Simulation summary

the reaction CH3C(O)O* + O* → CH2C(O)O* + OH* on Mo(321) by optB88-vdW//rev-vdW-DF2 (remark: not checked against measurements) => reaction energy E_rxn, non-interacting separate adsorbates 0.63 eV
W(110) + 0.9 F nm⁻² (terrace), etch step *WF4 + *F → WF5(g) (the W is an adatom, and takes F from the terrace), 1.13 nm² supercell by r²SCAN+rVV10 (remark: not checked against measurements) => E_rxn to the adsorbed product state 0.68 eV, ΔEr to the lowest-energy adsorbed product found 0.60 eV
clean Ru(0001), reaction [C2H3O2]* + Ru(dmbd)(CO)3 → [C2H3O2]Ru(dmbd)(CO)2* + CO (Ru(dmbd)(CO)3 = tricarbonyl(2,3-dimethylbutadiene)ruthenium) at a full inhibitor layer of acetic acid (bound by AcOH → C2H3O2* + ½ H2; 7.6 per nm²), surface cell area 1.57 nm² by r²SCAN+rVV10 (remark: not checked against measurements) => ΔE, separated reactants → adsorbed products 1.77 eV, E(separated products) − E(separated reactants) 1.80 eV
H-terminated Si(100)-(2×1), one H per surface dimer atom, reaction Hf(MeCp)2Me2 → Hf(MeCp)2Me* + Me* (opening one of the surface's Si-Si bonds; Hf(MeCp)2Me2 = dimethylbis(methylcyclopentadienyl)hafnium), surface cell area 1.18 nm² by r²SCAN+rVV10 (remark: not checked against measurements; a structure isn't fully relaxed) => ΔE, separated reactants → adsorbed products -0.33 eV
Ge-terminated Si(001)-(2×1), clean apart from the reaction site, with Ge as the top atomic layer, reaction SiHCl* → SiCl* + H* (decomposition of an adsorbed fragment; the group's H moves to a surface Ge atom that is bonded to its site) bridging neighbouring atoms of two dimers in one row (Ge and Ge), 2.36 nm² supercell by r²SCAN+rVV10 (remark: not checked against measurements; the initial surface has a lower form) => reaction energy to the product, at the best site found -0.34 eV
Cu(100) with 5.9 Cl per nm² on its terrace, etch step *CuCl + *Cl → CuCl2(g) (the Cu is an adatom, and takes Cl from the terrace), 1.01 nm² cell by rev-vdW-DF2//r²SCAN+rVV10 (remark: not checked against measurements) => E_rxn to the adsorbed product state -0.31 eV
the reaction Ti(CH3)(NH3)Cp2* → Ti(CH3)(NH2)Cp2* + H* on N/Ti-terminated TiN(100) by rev-vdW-DF2 (remark: this method puts whole depositions too far uphill) => reaction energy E_rxn, non-interacting separate adsorbates -0.21 eV
amorphous SiO2 with 4.1 OH per nm², reaction O-[C6H15Si]* + HfCp(NMe2)3 → O-Hf(C5H5)(NMe2)2* + [C6H15Si]NMe2 (HfCp(NMe2)3 = (cyclopentadienyl)tris(dimethylamido)hafnium) at a full inhibitor layer of butyl(dimethylamino)dimethylsilane (bound by SiMe2(nBu)(NMe2) + H* → SiC6H15* + C2H7N; 2.1 per nm²), 1.45 nm² cell by rev-vdW-DF2//r²SCAN+rVV10 (remark: not checked against measurements; one patch of a glass that a learned potential made; the separated products may be too high; the slab has a lower form) => E(separated products) − E(separated reactants) 0.04 eV